DFT results

With r²SCAN, we obtain for monoclinic In7Ga3Sn2 (P2/m, No. 10) (remark: elastically unstable) a C46 of -3.2 GPa.
With r²SCAN, we obtain for orthorhombic Sc2Pd3Pt3 (Pmmm, No. 47) a C11 of 255 GPa, a C12 of 157 GPa, a C13 of 150 GPa, a C22 of 254 GPa, a C23 of 153 GPa and a C33 of 252 GPa.
Calculations on monoclinic CaLa5S6 (C2/m, No. 12) with r²SCAN+rVV10 yield a C44 of 66.9 GPa, a C55 of 67.3 GPa, a C66 of 46.7 GPa, a C15 of -29.5 GPa, a C25 of 29.0 GPa and a C35 of -0.1 GPa.
With r²SCAN+rVV10, we obtain for triclinic Lu2Te5O13 (P-1, No. 2) a C45 of 1.4 GPa, a C46 of 0.6 GPa and a C56 of -4.8 GPa.
With r²SCAN, we obtain for K2SiO2(NH2)2 (P21/c) a C11 of 39.6 GPa, a C12 of 19.8 GPa, a C13 of 17.3 GPa, a C22 of 57.9 GPa, a C23 of 23.1 GPa and a C33 of 66.0 GPa.
Calculations on orthorhombic Ho3GaS6 (Cmc21, No. 36) with r²SCAN yield a C11 of 147 GPa, a C12 of 38.6 GPa, a C13 of 44.9 GPa, a C22 of 121 GPa, a C23 of 36.1 GPa and a C33 of 147 GPa.
With r²SCAN+U, we obtain for tetragonal SnGeVO6 (P42nm, No. 102) a C11 of 318 GPa, a C12 of 194 GPa, a C13 of 170 GPa, a C33 of 486 GPa, a C44 of 130 GPa and a C66 of 234 GPa.
Calculations on monoclinic AgMgZnF6 (C2/c, No. 15) with r²SCAN yield a C46 of -7.8 GPa.
With r²SCAN, we obtain for monoclinic Zn3Al24O40 (Cm, No. 8) a C11 of 386 GPa, a C12 of 131 GPa, a C13 of 102 GPa, a C22 of 400 GPa, a C23 of 101 GPa and a C33 of 369 GPa.
With r²SCAN, we obtain for monoclinic CaFe3Al9 (C2/m, No. 12) a C44 of 91.6 GPa, a C55 of 63.7 GPa, a C66 of 70.2 GPa, a C15 of 4.2 GPa, a C25 of -11.7 GPa and a C35 of 2.1 GPa.
With r²SCAN+rVV10, we obtain for tetragonal ZrP2Se6 (P42/m, No. 84) a C16 of -2.4 GPa.
With r²SCAN, we obtain for Ca2PdSnO6 (P21/c) a C46 of -2.3 GPa.
Calculations on monoclinic Ag2Ga2Se3S (C2, No. 5) with r²SCAN yield a C44 of 25.1 GPa, a C55 of 14.2 GPa, a C66 of 27.5 GPa, a C15 of -10.9 GPa, a C25 of -1.0 GPa and a C35 of -1.7 GPa.
With r²SCAN, we obtain for monoclinic La2Ag2Zn3 (C2/m, No. 12) a C46 of -6.0 GPa.
With r²SCAN, we obtain for Sc5Rh6Au (Immm) a C44 of 66.1 GPa, a C55 of 58.5 GPa and a C66 of 68.1 GPa.
With r²SCAN, we obtain for orthorhombic Hf3Al5 (Pmmm, No. 47) a C44 of 96.8 GPa, a C55 of 85.4 GPa and a C66 of 104 GPa.
Calculations on monoclinic TaPdPt4 (C2/m, No. 12) with r²SCAN yield a C44 of 139 GPa, a C55 of 83.3 GPa, a C66 of 118 GPa, a C15 of 17.1 GPa, a C25 of 0.5 GPa and a C35 of -26.4 GPa.
With r²SCAN, we obtain for monoclinic Sr2AgIn2 (C2/m, No. 12) a C11 of 55.4 GPa, a C12 of 26.7 GPa, a C13 of 22.7 GPa, a C22 of 61.7 GPa, a C23 of 27.0 GPa and a C33 of 59.1 GPa.
Calculations on SmBi2O4Cl (P4/mmm) with r²SCAN yield a C11 of 175 GPa, a C12 of 89.7 GPa, a C13 of 31.1 GPa, a C33 of 88.3 GPa, a C44 of 19.4 GPa and a C66 of 84.5 GPa.
With r²SCAN, we obtain for double perovskite Ca2ScOsO6 a C11 of 266 GPa, a C12 of 142 GPa, a C13 of 96.8 GPa, a C22 of 296 GPa, a C23 of 96.9 GPa and a C33 of 320 GPa.
Calculations on tetragonal Y4PdIn3 (P4/mmm, No. 123) with r²SCAN yield a C11 of 94.6 GPa, a C12 of 49.5 GPa, a C13 of 60.1 GPa, a C33 of 84.3 GPa, a C44 of 41.8 GPa and a C66 of 40.0 GPa.
Calculations on cubic RuPtAl2 (Fm-3m, No. 225) with r²SCAN yield a C11 of 355 GPa, a C12 of 156 GPa and a C44 of 126 GPa.
Calculations on triclinic SrHgAs2O7 (P-1, No. 2) with r²SCAN yield a C11 of 133 GPa, a C12 of 44.5 GPa, a C13 of 58.0 GPa, a C22 of 109 GPa, a C23 of 41.4 GPa and a C33 of 126 GPa.
With r²SCAN+rVV10, we obtain for monoclinic CsCeS2F (P21/m, No. 11) a C11 of 34.0 GPa, a C12 of 20.8 GPa, a C13 of 21.7 GPa, a C22 of 76.7 GPa, a C23 of 19.9 GPa and a C33 of 30.5 GPa.
With r²SCAN, we obtain for monoclinic Sr3Cu4Zn2 (C2/m, No. 12) a C46 of -0.4 GPa.
Calculations on C16H18Cs2N4O12V2 (P-1) with r²SCAN+rVV10 yield a C45 of 3.9 GPa, a C46 of -3.5 GPa and a C56 of -2.8 GPa.
Calculations on monoclinic Nb2RhTe4 (C2/m, No. 12) with r²SCAN yield a C11 of 142 GPa, a C12 of 53.4 GPa, a C13 of 43.0 GPa, a C22 of 139 GPa, a C23 of 59.3 GPa and a C33 of 173 GPa.
With r²SCAN, we obtain for monoclinic Ca3Rh4Sn2 (C2/m, No. 12) a C46 of 3.3 GPa.
With r²SCAN, we obtain for CsLiF2 (C2/c) a C46 of 0.0 GPa.
With r²SCAN+rVV10, we obtain for orthorhombic BaGa2Te4 (Cccm, No. 66) a C44 of 11.6 GPa, a C55 of 12.9 GPa and a C66 of 19.2 GPa.
With r²SCAN, we obtain for monoclinic NbPd2Pt2 (C2/m, No. 12) a C46 of -1.7 GPa.
With r²SCAN, we obtain for monoclinic Y4PS2 (C2/m, No. 12) a C11 of 139 GPa, a C12 of 40.1 GPa, a C13 of 50.6 GPa, a C22 of 144 GPa, a C23 of 48.9 GPa and a C33 of 126 GPa.